1. WInO4 [Cmmm]: DFT-PBEsol density of states within about 0.2 eV of the Fermi level 0.217 states/eV per atom, shear modulus (Hill average) 80.22 GPa, Young's modulus (Hill average) 212.2 GPa, Poisson's ratio (Hill average) 0.323, longitudinal speed of sound in a polycrystal 6.063 km/s, transverse speed of sound in a polycrystal 3.101 km/s
2. Sr3BiO6 [R-3], neutral Sr-on-Bi antisite (site 2 of 2), 40-atom cell, from the pure elements: r²SCAN+rVV10+SOC formation energy 2.70 eV